Calculated properties

Formula, Space group, lab value, Functional, Remark, Result
hexagonal ZrTe, P6_3mc, -, hybrid DFT (HSE06), doubtful: the gap is so narrow that the bands may be crossed or inverted, calculated smallest direct gap 0.390 eV
orthorhombic AlNi4Y, Cmmm, "AlNi4Y (Haucke compound, P6/mmm): Debye temperature = 449.4 K (polycrystal, calorimetric, low-temperature calorimetry)", PET-OMat-S (machine-learned potential), -, shear modulus (Hill average) 68.66 GPa; Young's modulus (Hill average) 176.9 GPa; Poisson's ratio (Hill average) 0.289; longitudinal speed of sound in a polycrystal 5.787 km/s; transverse speed of sound in a polycrystal 3.155 km/s; elastic Debye temperature 434.0 K
tetragonal ordered AlP0.75Sb0.25, I-42m, -, DFT (PBEsol), -, formation energy -0.43 eV/atom
monoclinic Al6ZnCa2, C2/m, -, DFT (r2SCAN), -, density of states within about 0.2 eV of the Fermi level 0.345 states/eV per atom